Relaxed structures from a DFT study of these cases:
- C on O's site with added H near the interface of amorphous Al2O3 on amorphous InGaZnO4
- C on O's site near the interface of amorphous Al2O3 on amorphous InGaZnO4

They can include metastable forms and reference structures, such as a clean host or a free molecule. Learned potentials proposed many of the starting structures, and made any amorphous part.

A periodic cell (Al52CGa20HIn20O157Zn20, charge +3), relaxed in r2SCAN:
271
Lattice="11 0 0 0 11 0 0 0 25.6374" pbc="T T T"
O 0.3 10.077 0.149
Ga 8.349 3.688 0.2
O 7.566 9.497 0.261
In 2.628 3.945 0.546
Zn 3.606 0.424 0.642
Zn 6.924 0.276 0.717
O 5.708 7.19 0.716
In 9.438 9.123 1.027
O 9.045 5.208 1.131
Ga 5.694 5.296 1.121
In 10.984 6.102 1.139
In 3.573 7.54 1.08
O 1.351 7.763 1.107
O 5.791 3.216 1.223
O 3.833 5.41 1.361
O 9.037 2.533 1.53
Zn 10.926 2.68 1.481
O 3.314 9.758 1.607
O 3.37 2.085 1.845
Zn 1.418 9.765 1.777
O 1 4.229 2.101
O 5.707 0.224 2.34
O 0.714 1.042 2.303
Ga 5.334 2.031 2.492
O 9.639 7.501 2.483
O 8.854 10.615 2.467
O 6.422 5.567 2.9
Zn 8.457 5.795 2.915
O 4.366 7.688 3.122
Ga 10.379 0.225 3.29
Ga 2.208 1.674 3.263
Zn 8.608 2.827 3.332
O 0.397 9.62 3.481
In 4.261 9.841 3.497
O 1.066 6.568 3.552
O 6.886 2.024 3.744
Ga 1.355 4.743 3.86
Ga 10.755 7.86 3.909
In 7.485 10.882 4.141
O 2.826 0.229 4.206
O 4.18 2.554 4.191
Zn 5.068 4.87 4.158
Zn 2.882 7.026 4.207
O 9.348 4.341 4.276
In 6.147 7.416 4.298
O 9.81 1.429 4.544
O 1.492 2.898 4.465
O 3.194 5.067 4.523
O 6.024 9.486 4.579
O 8.056 6.915 4.927
Zn 1.571 9.964 5.072
O 2.99 8.689 5.155
C 4.513 2.045 5.293
Zn 10.682 3.094 5.39
O 6.42 4.238 5.422
O 8.913 9.958 5.447
Ga 6.416 2.419 5.551
O 10.79 8.009 5.708
O 0.754 4.86 5.84
H 3.684 1.595 5.856
In 8.372 5.073 5.965
O 5.114 6.666 6.042
O 7.326 0.99 6.172
In 2.557 3.906 6.269
In 9.711 0.488 6.614
In 8.825 8.211 6.632
Zn 0.37 6.481 6.776
O 0.831 10.623 6.752
In 4.004 8.218 6.908
O 9.906 2.552 7.133
O 4.319 3.75 7.329
Zn 5.699 5.213 7.335
O 4.232 10.378 7.296
Zn 2.488 0.591 7.406
O 1.801 2.378 7.387
O 9.468 6.235 7.386
O 1.834 7.561 7.615
O 7.044 8.697 7.679
In 6.532 10.747 7.717
O 7.511 4.336 7.768
Ga 0.837 9.146 7.898
O 8.572 0.311 8.418
O 10.136 8.805 8.468
O 6.087 1.762 8.608
In 8.143 2.483 8.558
Ga 4.413 2.53 8.712
In 0.324 2.945 8.822
Zn 8.629 5.43 9.029
O 4.28 8.238 9.005
O 3.426 1.002 9.21
O 5.818 5.982 9.157
Ga 4 10.098 9.23
O 2.023 9.678 9.291
O 0.129 0.988 9.514
Zn 2.259 7.529 9.579
In 6.377 8.029 9.581
O 9.514 3.773 9.669
O 5.828 10.263 9.779
O 1.686 3.973 9.995
Ga 9.959 7.886 10.091
O 8.284 7.012 10.181
Zn 1.757 0.332 10.268
O 4.439 3.479 10.312
In 9.487 0.162 10.423
O 0.467 6.91 10.375
Ga 4.734 5.306 10.452
Zn 6.181 1.086 10.567
O 8.012 1.67 10.63
O 3.235 6.43 10.789
Ga 2.811 3.075 11.217
O 9.752 9.31 11.282
In 1.155 5.362 11.643
O 2.216 1.439 11.718
In 9.179 2.991 11.751
O 3.39 9.414 11.774
O 5.479 5.941 12.045
Zn 7.556 6.367 12.032
Ga 4.252 7.551 11.981
O 5.908 8.49 11.997
O 5.241 1.211 12.203
O 0.019 3.625 12.315
O 10.105 0.983 12.449
O 8.171 4.644 12.452
Zn 4.982 10.331 12.48
O 2.828 4.29 12.558
Ga 0.88 1.282 12.957
Ga 9.814 8.957 13.11
O 8.314 7.798 13.243
Ga 2.28 9.132 13.283
O 0.55 8.287 13.401
Zn 4.363 4.895 13.473
O 3.259 7.401 13.485
Ga 5.988 2.024 13.641
O 0.492 5.641 13.645
O 7.855 2.204 13.704
Ga 6.7 8.475 13.803
O 1.502 10.771 13.825
O 5.899 3.826 13.97
Al 0.034 4.011 14.126
Al 7.742 4.111 14.082
O 6.265 10.235 14.077
O 0.727 2.369 14.388
O 9.515 10.013 14.577
Al 0.622 7.015 14.654
In 9.345 1.128 14.803
O 9.395 3.817 14.889
O 7.449 5.638 15.041
O 3.11 9.29 15.066
O 5.72 7.659 15.234
O 5.346 1.494 15.334
O 4.13 5.736 15.321
Al 3.639 7.561 15.309
O 10.2 7.302 15.632
Al 1.924 10.493 15.57
O 3.05 3.421 15.748
O 1.975 6.807 15.712
Al 6.198 10.981 15.683
Al 5.82 5.771 15.847
O 0.671 4.281 16.005
Al 2.452 5.077 16.047
Al 1.376 2.535 16.084
Al 8.636 6.545 16.056
Al 9.819 9.045 16.082
O 7.846 0.366 16.222
O 2.232 1.027 16.278
Al 4.598 2.812 16.344
O 8.164 8.31 16.327
O 0.474 9.729 16.334
O 10.498 1.904 16.565
Al 9.764 3.602 16.713
O 5.735 4.16 16.752
O 5.527 9.805 16.798
Al 6.508 8.277 16.94
O 8.918 5.197 17.207
O 8.05 2.868 17.276
O 3.946 7.712 17.27
O 6.648 6.448 17.38
Al 7.253 4.39 17.639
O 2.729 10.222 17.709
Al 7.905 1.203 17.779
O 2.504 5.244 17.817
Al 4.178 9.358 17.833
O 4.292 1.982 17.856
Al 0.989 9.64 18.039
Al 2.647 1.095 18.109
O 1.538 2.614 18.052
Al 2.714 6.913 18.302
O 10.326 3.559 18.524
O 1.372 8.011 18.549
O 10.166 9.137 18.486
O 6.479 0.586 18.627
Al 10.877 1.819 18.629
Al 1.156 4.346 18.639
O 6.747 8.559 18.715
O 0.854 0.234 18.848
O 9.306 0.863 18.792
O 0.123 5.791 18.898
Al 9.456 5.096 19.24
Al 7.213 6.847 19.158
O 7.457 4.818 19.347
O 8.951 6.89 19.35
Al 10.702 7.487 19.256
Al 5.107 1.59 19.398
O 4.548 9.41 19.625
Al 9.476 10.322 19.623
O 3.375 0.954 19.845
Al 6.388 10.037 19.764
O 3.447 6.786 19.913
O 1.903 4.28 20.317
O 5.921 2.916 20.379
O 5.946 6.472 20.361
O 0.473 1.923 20.507
O 8.001 10.174 20.503
Al 0.963 0.23 20.724
Al 4.812 7.822 20.719
Al 6.134 4.719 20.785
O 5.607 0.449 20.865
Al 3.803 10.563 20.907
O 9.761 4.721 20.966
Al 2.946 5.53 21.043
O 0.132 7.536 20.981
O 2.103 9.878 20.961
O 10.464 10.379 21.057
Al 1.331 3.062 21.458
O 6.13 8.862 21.474
Al 6.512 1.821 21.707
O 4.365 4.643 21.658
Al 0.049 5.82 21.812
Al 1.685 8.181 21.779
O 3.597 8.202 22.019
Al 7.57 9.589 22.103
O 8.182 2.338 22.206
O 1.814 6.299 22.151
O 7.166 4.878 22.312
O 2.724 2.439 22.436
Al 8.843 4.176 22.405
O 0.489 4.001 22.639
O 3.951 10.924 22.724
O 0.935 0.455 22.822
Al 10.498 10.079 22.788
Al 4.12 3.423 22.918
O 9.012 8.966 22.908
O 7.067 0.087 23.079
O 5.585 2.439 23.11
O 9.819 5.975 23.093
Al 2.583 0.858 23.256
O 0.738 8.825 23.265
Al 4.149 7.894 23.642
Al 8.369 1.358 23.698
O 5.015 6.418 23.697
Al 6.571 5.739 23.753
Al 9.255 7.429 23.791
Al 5.391 10.805 23.752
O 9.786 0.348 23.991
O 9.281 3.655 24.162
Al 0.06 3.882 24.301
O 7.579 7.128 24.274
O 5.373 9.109 24.269
O 4.026 3.46 24.701
Al 0.465 0.665 24.766
O 2.828 8.08 24.768
O 2.283 0.639 24.938
Al 5.71 2.675 25.028
Al 1.045 8.422 25.001
O 7.471 1.94 25.137
O 6.671 4.567 25.134
O 5.22 0.81 25.217
O 0.411 2.394 25.229
O 1.001 5.025 25.245
O 10.262 7.715 25.238
Al 6.559 8.215 25.248

A periodic cell (Al52CGa20HIn20O157Zn20, charge +3), relaxed in r2SCAN:
271
Lattice="11 0 0 0 11 0 0 0 25.6374" pbc="T T T"
O 7.579 9.495 0.24
Ga 8.323 3.728 0.281
O 0.305 9.925 0.257
In 2.616 3.919 0.488
Zn 6.959 0.28 0.625
Zn 3.604 0.439 0.607
O 5.723 7.197 0.679
In 9.426 9.086 1.023
Ga 5.737 5.303 1.059
In 10.973 6.13 1.13
In 3.592 7.466 1.05
O 1.407 7.698 1.122
O 5.909 3.222 1.175
O 9.034 5.241 1.178
O 3.879 5.341 1.358
O 9.121 2.559 1.519
O 3.363 9.742 1.542
Zn 10.987 2.877 1.6
O 3.396 2.118 1.748
O 0.54 0.981 1.786
Zn 1.491 9.602 1.838
O 1.017 4.386 2.145
O 5.794 0.231 2.303
Ga 5.501 2.049 2.471
O 9.661 7.529 2.511
O 8.873 10.572 2.487
O 6.421 5.552 2.859
Zn 8.462 5.841 2.973
Ga 10.445 0.296 3.087
O 4.319 7.665 3.106
Zn 8.761 2.845 3.345
In 4.385 9.819 3.364
Ga 2.831 1.889 3.474
O 0.452 9.705 3.514
O 1.068 6.674 3.645
O 7.09 2.009 3.666
Zn 4.982 4.676 3.888
Ga 1.379 4.845 3.892
Ga 10.764 7.953 3.929
O 4.593 2.623 4.089
In 7.462 10.864 4.099
O 2.988 0.215 4.153
Zn 2.871 7.098 4.234
O 9.418 4.369 4.295
In 6.063 7.278 4.327
O 1.656 2.9 4.425
O 6.097 9.354 4.421
O 10.038 1.427 4.486
O 3.206 5.136 4.506
O 8.007 6.841 4.943
Zn 1.646 10.088 5.066
O 2.958 8.717 5.25
Ga 6.169 2.483 5.261
Zn 10.78 3.121 5.391
O 6.355 4.278 5.385
O 8.725 10.047 5.592
O 10.705 8.041 5.735
O 0.827 4.843 5.807
O 6.843 1.014 6.047
In 8.341 4.979 5.974
H 4.494 1.088 6.114
O 5.046 6.654 6.12
In 2.694 3.856 6.171
C 3.888 0.262 6.534
In 9.749 0.554 6.547
In 8.759 8.176 6.598
Zn 0.313 6.451 6.705
O 0.694 10.592 6.729
O 4.597 10.27 6.843
O 9.766 2.647 7.043
In 3.824 8.051 6.989
Zn 2.162 0.778 7.326
O 4.389 3.52 7.271
Zn 5.642 5.128 7.269
O 1.633 2.572 7.375
O 9.448 6.185 7.372
O 1.728 7.528 7.658
O 7.035 8.659 7.688
In 6.648 10.716 7.715
O 7.434 4.357 7.802
Ga 0.736 9.133 7.904
O 8.573 0.383 8.322
O 10.034 8.811 8.49
In 8.069 2.508 8.551
O 6.089 1.665 8.712
Ga 4.416 2.394 8.729
In 0.205 3.112 8.786
Zn 8.573 5.453 9.014
O 4.176 8.35 8.992
O 3.414 0.818 9.123
O 5.655 6.004 9.077
O 0.063 1.075 9.3
O 1.838 9.632 9.387
In 6.303 7.998 9.518
Zn 2.107 7.52 9.64
O 9.432 3.803 9.69
Ga 3.86 10.004 9.797
O 5.807 10.188 9.798
O 1.588 4.065 10.011
Zn 1.634 0.44 10.122
Ga 9.861 7.891 10.103
O 8.19 7 10.183
In 9.526 0.149 10.332
O 4.331 3.446 10.261
Ga 4.656 5.27 10.396
O 0.353 6.896 10.405
Zn 6.237 0.98 10.615
O 8.04 1.63 10.61
O 3.219 6.465 10.779
Ga 2.709 3.134 11.192
O 9.669 9.318 11.277
O 2.18 1.46 11.617
In 1.057 5.381 11.679
O 3.48 9.521 11.658
In 9.177 2.936 11.774
O 5.465 5.836 11.998
Zn 7.572 6.355 12.045
Ga 4.332 7.418 12.015
O 5.911 8.426 12.119
O 5.304 1.146 12.25
O 10.179 0.932 12.284
O 0.023 3.59 12.349
O 8.203 4.632 12.461
O 2.784 4.316 12.564
Zn 5.093 10.271 12.602
Ga 0.887 1.283 12.912
Ga 9.827 9.002 13.114
Ga 2.311 9.168 13.236
O 8.368 7.783 13.263
O 3.248 7.486 13.433
O 0.572 8.326 13.374
Zn 4.372 4.755 13.484
O 0.362 5.676 13.635
Ga 6.071 1.965 13.676
O 7.943 2.171 13.707
O 1.593 10.805 13.781
Ga 6.78 8.445 13.898
O 5.95 3.771 13.954
Al 7.768 4.115 14.091
O 6.364 10.219 14.146
Al 0.022 4.009 14.154
O 0.615 2.281 14.403
Al 0.613 7.046 14.637
O 9.556 10.033 14.608
In 9.408 1.132 14.89
O 9.39 3.83 14.933
O 7.449 5.657 15.024
O 3.177 9.323 15.023
O 4.147 5.744 15.253
Al 3.654 7.582 15.295
O 5.719 7.654 15.26
O 5.405 1.478 15.372
O 2 6.81 15.641
Al 1.987 10.511 15.555
O 3.097 3.417 15.709
O 10.229 7.33 15.669
Al 5.822 5.787 15.848
Al 6.256 10.971 15.751
O 0.744 4.287 15.908
Al 2.482 5.081 16.011
Al 8.66 6.553 16.036
Al 1.393 2.544 16.078
Al 9.849 9.067 16.161
O 7.9 0.366 16.281
O 2.27 1.05 16.264
O 8.157 8.312 16.291
O 0.535 9.744 16.302
Al 4.62 2.797 16.367
O 10.513 1.933 16.609
Al 9.717 3.593 16.749
O 5.738 4.171 16.734
O 5.553 9.786 16.822
Al 6.526 8.262 16.972
O 8.915 5.21 17.199
O 8.033 2.88 17.301
O 3.939 7.713 17.256
O 6.646 6.434 17.393
Al 7.24 4.419 17.649
O 2.773 10.238 17.679
Al 7.908 1.218 17.836
O 2.518 5.256 17.784
O 4.316 2 17.895
Al 4.201 9.348 17.856
O 1.565 2.648 18.02
Al 1.04 9.662 18.014
Al 2.665 1.112 18.119
Al 2.726 6.914 18.313
O 10.164 9.165 18.399
O 10.342 3.59 18.506
O 1.383 8.025 18.519
O 6.479 0.576 18.638
Al 10.897 1.843 18.63
Al 1.186 4.358 18.649
O 6.77 8.543 18.733
O 0.885 0.256 18.8
O 9.328 0.886 18.808
O 0.153 5.813 18.857
Al 9.484 5.124 19.21
Al 7.229 6.839 19.189
Al 10.725 7.504 19.23
O 8.974 6.911 19.318
O 7.482 4.827 19.352
Al 5.129 1.581 19.457
O 4.568 9.39 19.633
Al 9.497 10.332 19.618
Al 6.394 10.02 19.799
O 3.361 0.958 19.863
O 3.465 6.778 19.916
O 1.91 4.285 20.332
O 0.481 1.958 20.424
O 6.013 2.862 20.438
O 5.962 6.447 20.38
O 8.019 10.202 20.494
Al 0.996 0.236 20.691
Al 4.851 7.817 20.737
Al 6.172 4.678 20.805
O 2.11 9.81 20.842
O 5.587 0.415 20.874
O 9.802 4.772 20.927
Al 3.784 10.548 20.924
O 0.14 7.538 20.963
O 10.483 10.365 21.038
Al 2.971 5.525 21.055
Al 1.323 3.037 21.463
O 6.203 8.844 21.47
O 4.396 4.625 21.646
Al 6.626 1.716 21.802
Al 0.072 5.844 21.793
Al 1.694 8.215 21.755
O 3.624 8.233 22.011
O 1.829 6.313 22.148
Al 7.621 9.653 22.123
O 8.303 2.38 22.237
O 7.227 4.888 22.306
Al 8.921 4.229 22.379
O 1.009 0.505 22.516
O 2.711 2.491 22.499
O 0.438 3.99 22.624
O 3.89 10.961 22.741
Al 10.636 10.261 22.841
Al 4.161 3.407 22.911
O 7.027 0.142 22.999
O 9.086 9.109 22.982
O 5.64 2.452 23.115
O 9.81 5.973 23.081
Al 2.488 0.878 23.284
O 0.792 8.888 23.268
Al 4.165 7.913 23.633
Al 6.619 5.782 23.713
O 5.056 6.449 23.662
Al 9.298 7.493 23.749
Al 5.381 10.836 23.703
Al 8.733 1.727 23.845
O 10.038 0.55 24.194
O 9.361 3.549 24.22
O 7.61 7.189 24.214
Al 0.148 3.933 24.321
O 5.371 9.142 24.253
O 4.084 3.479 24.694
O 2.843 8.038 24.761
O 2.185 0.541 24.953
Al 5.747 2.66 24.996
Al 1.068 8.401 24.994
O 7.522 1.967 25.148
O 6.74 4.626 25.105
O 5.229 0.823 25.197
O 1.037 5.148 25.215
O 10.289 7.672 25.223
Al 6.563 8.236 25.205
O 0.676 2.584 25.356
Al 0.484 0.741 25.494

A periodic cell (Al52CGa20HIn20O157Zn20, charge +4, net moment 1 μB), relaxed in r2SCAN:
271
Lattice="11 0 0 0 11 0 0 0 25.6374" pbc="T T T"
Ga 8.303 3.629 0.225
O 7.552 9.507 0.272
O 0.262 10.04 0.254
Zn 3.519 0.293 0.457
In 2.575 3.922 0.46
Zn 6.936 0.306 0.692
O 5.728 7.153 0.697
Ga 5.731 5.261 1.033
In 3.588 7.447 1.042
In 9.402 9.079 1.038
O 5.815 3.151 1.139
O 9.039 5.138 1.138
In 10.943 6.091 1.097
O 1.362 7.706 1.082
O 3.869 5.292 1.358
O 3.23 2.019 1.619
Zn 10.794 2.764 1.588
O 3.355 9.739 1.573
O 8.902 2.491 1.671
Zn 1.462 9.606 1.813
O 0.93 4.284 2.064
O 0.689 1.081 2.228
Ga 5.051 1.958 2.239
O 5.897 0.336 2.406
O 9.571 7.475 2.48
O 8.92 10.525 2.57
O 6.413 5.416 2.874
Zn 8.461 5.7 2.939
O 4.296 7.579 3.055
Ga 2.236 1.626 3.161
Ga 10.457 0.217 3.262
Zn 8.427 2.697 3.477
O 0.973 6.612 3.534
O 0.455 9.613 3.504
In 4.316 9.749 3.458
Zn 4.825 4.551 3.66
Ga 1.302 4.793 3.806
O 4.611 2.599 3.876
Ga 10.7 7.89 3.883
O 2.942 0.258 4.135
Zn 2.793 7.058 4.131
In 7.439 10.727 4.091
O 6.164 9.169 4.17
O 1.554 2.879 4.324
O 9.297 4.256 4.267
O 3.124 5.136 4.346
In 6.041 7.127 4.304
O 10.096 1.289 4.677
O 7.287 1.764 4.651
O 7.98 6.74 5.042
O 2.979 8.706 5.058
Zn 1.665 10.078 5.073
Ga 5.59 1.961 5.339
Zn 10.761 3.077 5.334
O 5.711 4.418 5.678
O 0.808 4.837 5.747
O 10.634 8.065 5.676
O 8.413 10.184 5.938
O 5.586 0.234 6.023
In 2.707 3.737 5.952
In 8.585 4.975 6.061
O 5.096 6.872 6.189
C 4.984 3.547 6.348
H 4.688 10.879 6.449
In 9.892 0.555 6.662
Zn 0.427 6.501 6.672
In 8.784 8.144 6.688
O 0.81 10.618 6.744
In 3.761 8.202 6.933
O 9.885 2.716 7.094
O 3.695 10.329 7.255
O 1.842 2.541 7.355
O 9.613 6.225 7.44
Zn 2.361 0.749 7.453
Zn 5.878 5.71 7.514
O 4.713 3.897 7.649
O 1.759 7.62 7.628
In 6.879 10.639 7.659
O 7.521 4.499 7.755
O 7.113 8.564 7.85
Ga 0.819 9.218 7.995
O 8.671 0.492 8.358
O 10.111 8.896 8.537
O 6.238 1.717 8.57
In 8.16 2.624 8.586
In 0.356 3.102 8.795
Ga 4.62 2.483 8.9
O 4.252 8.288 9.01
Zn 8.697 5.534 9.097
O 3.492 1.044 9.226
Ga 3.987 10.141 9.165
O 0.234 1.064 9.351
O 5.932 6.066 9.39
O 1.977 9.708 9.403
O 5.856 10.291 9.627
O 9.538 3.843 9.69
Zn 2.283 7.61 9.665
In 6.367 8.115 9.765
O 1.705 4.051 10.029
Ga 9.992 7.959 10.167
Zn 1.798 0.407 10.295
O 8.355 7.056 10.275
In 9.643 0.235 10.393
O 4.484 3.509 10.418
O 0.511 6.992 10.43
Zn 6.345 0.945 10.589
O 8.102 1.681 10.616
Ga 4.777 5.332 10.586
O 3.279 6.464 10.827
Ga 2.803 3.147 11.248
O 9.756 9.397 11.326
O 2.26 1.494 11.741
In 1.171 5.439 11.703
In 9.216 3.004 11.793
O 3.401 9.431 11.824
Ga 4.262 7.58 12.047
O 5.923 8.543 11.979
Zn 7.616 6.39 12.089
O 5.337 1.195 12.169
O 5.493 5.993 12.179
O 0.043 3.691 12.336
O 10.201 1.023 12.35
O 8.168 4.643 12.46
O 2.83 4.344 12.601
Zn 4.923 10.373 12.571
Ga 0.924 1.313 12.981
Ga 9.821 9.037 13.163
O 8.333 7.853 13.272
Ga 2.268 9.142 13.307
O 0.538 8.328 13.438
Zn 4.373 4.891 13.537
O 3.222 7.409 13.512
Ga 6.035 2.016 13.634
O 7.908 2.201 13.703
O 0.471 5.697 13.688
Ga 6.718 8.505 13.833
O 1.536 10.803 13.831
O 5.922 3.809 13.974
Al 7.747 4.129 14.098
O 6.254 10.257 14.092
Al 0.035 4.054 14.151
O 0.69 2.385 14.406
O 9.53 10.066 14.648
Al 0.612 7.065 14.707
In 9.352 1.16 14.886
O 9.393 3.849 14.908
O 7.446 5.669 15.037
O 3.149 9.322 15.064
O 5.71 7.682 15.232
O 5.338 1.509 15.319
O 4.128 5.762 15.345
Al 3.639 7.586 15.328
Al 1.963 10.521 15.574
Al 6.184 0.003 15.7
O 3.051 3.451 15.734
O 1.978 6.841 15.75
O 10.203 7.337 15.698
Al 5.821 5.803 15.856
O 0.676 4.309 16.009
Al 1.382 2.567 16.09
Al 2.454 5.105 16.061
Al 8.629 6.58 16.06
O 7.822 0.398 16.241
Al 9.83 9.077 16.195
O 2.248 1.063 16.269
Al 4.597 2.833 16.335
O 8.141 8.34 16.308
O 0.525 9.737 16.309
O 10.5 1.936 16.587
Al 9.759 3.638 16.726
O 5.735 4.181 16.743
O 5.525 9.822 16.808
Al 6.503 8.299 16.946
O 8.904 5.226 17.211
O 8.044 2.893 17.278
O 3.947 7.729 17.286
O 6.641 6.471 17.383
Al 7.244 4.414 17.639
O 2.752 10.252 17.693
Al 7.878 1.235 17.794
O 2.508 5.257 17.832
Al 4.185 9.372 17.844
O 4.291 2.011 17.853
O 1.539 2.642 18.04
Al 1.024 9.661 18.008
Al 2.646 1.124 18.099
Al 2.703 6.931 18.306
O 10.124 9.151 18.353
O 10.319 3.586 18.517
O 1.361 8.038 18.547
O 6.459 0.604 18.634
Al 10.865 1.837 18.61
Al 1.146 4.362 18.638
O 6.747 8.579 18.72
O 0.851 0.246 18.799
O 9.292 0.874 18.77
O 0.116 5.815 18.866
Al 9.451 5.124 19.222
Al 7.208 6.868 19.161
Al 10.699 7.503 19.229
O 7.453 4.844 19.345
O 8.948 6.923 19.345
Al 5.093 1.608 19.399
O 4.555 9.418 19.631
Al 9.453 10.315 19.557
O 3.366 0.968 19.839
Al 6.378 10.056 19.767
O 3.425 6.802 19.925
O 1.86 4.293 20.331
O 0.435 1.931 20.432
O 5.929 2.927 20.368
O 5.94 6.488 20.363
O 7.998 10.19 20.483
Al 0.951 0.224 20.674
Al 4.811 7.833 20.723
Al 6.138 4.731 20.773
O 5.602 0.46 20.875
O 9.761 4.749 20.944
O 2.103 9.836 20.871
Al 3.779 10.562 20.889
Al 2.932 5.527 21.041
O 0.132 7.535 20.961
O 10.463 10.309 20.966
Al 1.274 3.04 21.436
O 6.136 8.872 21.492
O 4.363 4.644 21.639
Al 6.535 1.828 21.681
Al 1.693 8.185 21.741
Al 0.041 5.833 21.79
O 3.595 8.209 22.02
Al 7.598 9.596 22.086
O 8.204 2.338 22.186
O 1.8 6.292 22.159
O 7.18 4.877 22.295
O 2.691 2.454 22.415
Al 8.869 4.184 22.395
O 0.933 0.461 22.558
O 0.405 3.935 22.637
Al 10.559 10.123 22.725
O 3.913 10.931 22.71
Al 4.11 3.403 22.873
O 9.051 9.001 22.898
O 7.096 0.087 23.075
O 5.588 2.422 23.083
O 9.813 5.971 23.085
Al 2.494 0.846 23.169
O 0.769 8.859 23.258
Al 4.154 7.899 23.632
Al 8.407 1.366 23.674
Al 6.589 5.755 23.721
O 5.027 6.428 23.7
Al 5.39 10.807 23.693
Al 9.264 7.449 23.757
O 9.862 0.38 23.996
O 9.249 3.626 24.184
Al 0.02 3.855 24.309
O 7.587 7.155 24.25
O 5.361 9.123 24.271
O 4.018 3.449 24.654
O 2.146 0.572 24.838
O 2.834 8.061 24.77
Al 0.376 0.664 25.004
Al 5.699 2.653 24.964
Al 1.045 8.398 24.98
O 7.482 1.911 25.116
O 6.684 4.565 25.095
O 5.19 0.791 25.192
O 0.986 5.029 25.193
O 10.265 7.703 25.222
Al 6.553 8.221 25.235
O 0.358 2.416 25.341
